Calculated properties

| compound | space group | functional | result |
|---|---|---|---|
| PtSn<sub>2</sub>S<sub>6</sub> | P-31m, trigonal | r2SCAN meta-GGA | volumetric mass density 4.88 g/cm^3; cohesive energy 3.84 eV atom⁻¹ |
| K<sub>2</sub>LiFe<sub>3</sub>Se<sub>4</sub> | Cm, monoclinic | r2SCAN meta-GGA | volumetric mass density 4.25 g/cm^3; cohesive energy 3.61 eV atom⁻¹ |
| Tc<sub>3</sub>Ge<sub>3</sub>As<sub>4</sub> | R-3m, rhombohedral | r2SCAN+rVV10 | enthalpy of formation -0.18 eV atom⁻¹ |
| CsEuBr<sub>2</sub>Cl | Pnma, orthorhombic | r2SCAN+rVV10 | B<sub>0</sub> 22 GPa |